Computed values

Formula	Space group	Case	Functional	Frequency of the lowest Γ-point optical mode (negative values denote imaginary frequencies) [cm⁻¹]	Average high-frequency dielectric constant	Long-wavelength index of refraction (isotropic average)	ne − no
K2TaSCl5	I4mm	with the lattice vectors of Rb2TaSCl5	DFT-PBEsol	-40.49	3.318	1.822	0.072